When the fcc Cu Σ13 (510)[001] symmetric tilt grain boundary containing Mn (substituted for the most compressed Cu atom, one solute atom per 0.98 nm² of grain boundary) is calculated with r2SCAN meta-GGA (remark: this method missed its lab check), the E_seg relative to a substitutional site in bulk Cu (negative if bound) is 0.44 eV.